Calculated properties

the reaction Ir(cod)(Cp)* → Ir(cyclo[CCH2CH2CHCHCH2CH2CH])(Cp)* + H* on Ir(211) precovered with 7.7 CO per nm² (1.82 nm² cell, cod: 1,5-cyclooctadiene) was studied in RPBE//rev-vdW-DF2 (remark: the clean surface was searched harder than the layer; it binds differently on the clean surface), where its ETS(covered) − ETS(clean), both relative to the gas phase equals 2.36 eV.
the reaction (CH3)2NNH2* → N(CH3)2* + NH2* on Rh(111) precovered with 1.3 hfac per nm² (1.57 nm² cell, hfac: hexafluoroacetylacetonate) was studied in optB88-vdW//rev-vdW-DF2 (remark: the same calculation in rev-vdW-DF2 missed its lab check on clean surfaces' barriers; the clean surface's cell may differ in width), where its ETS(covered) − ETS(clean), both relative to the gas phase equals -0.33 eV.
Within rev-vdW-DF2, the loss of one H atom from adsorbed H₂O to the Mo(110) surface, leaving OH* and H*, at a (CH₃)₃CN precoverage of 2.9 per nm² (slab area 1.75 × 10⁻¹⁴ cm² per cell) (remark: this method missed its lab check on clean surfaces' barriers; the clean surface's cell may differ in width) is found to have an ETS(covered) − ETS(clean), both relative to the gas phase of 0.12 eV.
the reaction Ru(C2H5)Cp(CO)2* → Ru(C2H5)(CO)2* + (Cp)* on Ru(10-15) precovered with 1.8 (Cp) per nm² (1.69 nm² cell) was studied in RPBE//rev-vdW-DF2 (remark: the barrier may be far too high, as the path may not begin at the reactant's lowest pose; DFT didn't follow the whole path; it binds differently on the clean surface; the clean surface's value is doubtful), where its ETS(covered) − ETS(clean), both relative to the gas phase equals 1.97 eV.
Within rev-vdW-DF2, ScI₃* → ScI₂* + I* on Al/Sc-terminated Al₃Sc(111) with 3.4 preadsorbed CH₃CH(CH₂)CH₃ per nm² (slab area 1.16 × 10⁻¹⁴ cm² per cell) (remark: this method missed its lab check on clean surfaces' barriers; the barrier may be too high, as the path starts above the reactants' lowest state; the saddle has no imaginary mode on a rigid slab; the layer rearranges into a higher form than its reference, and a lower one may exist) is found to have an ETS(covered) − ETS(clean), both relative to the gas phase of 2.13 eV.
the reaction Ru(Me-amd)2(CO)2* → Ru(CH3NC(CH3)NCH2)(Me-amd)(CO)2* + H* on Al-terminated RuAl(100) precovered with 14.9 Al per nm² (1.61 nm² cell, Me-amd: N,N'-dimethylacetamidinate) was studied in optB88-vdW//rev-vdW-DF2 (remark: the same calculation in rev-vdW-DF2 missed its lab check on clean surfaces' barriers; the surface itself rearranges; the layer is metastable; it binds differently on the clean surface), where its ETS(covered) − ETS(clean), both relative to the gas phase equals -0.26 eV.
Within optB88-vdW//rev-vdW-DF2, Si₂Cl₆* scission to SiCl₂SiCl₃* + Cl* over Ni-terminated δ-phase Ni₂Si (100) (lattice axes b < a < c) carrying 1.9 preadsorbed PF₃ per nm² (slab area 1.05 × 10⁻¹⁴ cm² per cell) (remark: the same calculation in rev-vdW-DF2 missed its lab check on clean surfaces' barriers; the clean surface's value is doubtful) is found to have an ETS(covered) − ETS(clean), both relative to the gas phase of -0.03 eV.
Within r²SCAN+rVV10//rev-vdW-DF2, the Mo₃Si(110) surface reaction SiCl₄* → SiCl₃* + Cl* (Si-terminated slab, 5.9 at./nm² of preadsorbed Si) (slab area 1.35 × 10⁻¹⁴ cm² per cell) (remark: the same calculation in rev-vdW-DF2 missed its lab check on clean surfaces' barriers; the clean surface's value is doubtful; it binds differently on the clean surface) is found to have an ETS(covered) − ETS(clean), both relative to the gas phase of 0.91 eV.